Calculated properties

With DFT-LDA, we obtain for Hf2CN4 in P-3m1 ((0001) biaxial strain, ε = +2%) (remark: doubtful) a directionally averaged hole effective mass (harmonic mean) of 1.158 m0. With GGA-PBEsol, we obtain for ordered Mg0.4Hg0.6Te in I-4m2 (remark: doubtful: the gap is so narrow that the bands may be inverted) a directionally averaged hole effective mass (harmonic mean) of 0.088 m0. Calculations on La2AgAuO4 in P-1 with GGA-PBEsol (remark: doubtful) yield a directionally averaged hole effective mass (harmonic mean) of 0.751 m0. Calculations on NiIn2SnO6 in R3 with HSE yield a directionally averaged hole effective mass (harmonic mean) of 2.123 m0 and a maximum site-projected spin moment of 1.758 Bohr magnetons.